DFT results

Formula	Case	Method	Remark	Shortest bond from adsorbate Rh to surface Rh [Å]	Shortest bond from adsorbate C to surface Rh [Å]	Longest Rh-C bond length within the adsorbate [Å]	Longest C-C bond length within the adsorbate [Å]
Rh(CH2CHCH2)3 adsorbed on Rh(211) precovered with 7.9 NH per nm²	1.78 nm² cell	rev-vdW-DF2	an adsorbed state may be short-lived	2.60	2.07	2.19	1.48